First-principles data

Within r2SCAN, orthorhombic BaSrAuZn [Amm2, #38] is found to have a mean Bader basin volume (Ba) of 32.9 Å³, a mean Bader basin volume (Sr) of 24.3 Å³, a mean Bader basin volume (Au) of 41.3 Å³ and a mean Bader basin volume (Zn) of 31.9 Å³.
Within r2SCAN, rhombohedral Pa2Os3Si [R-3m, #166] is found to have a mean Bader charge (Pa) of 1.40 e, a mean Bader charge (Os) of -1.08 e and a mean Bader charge (Si) of 0.42 e.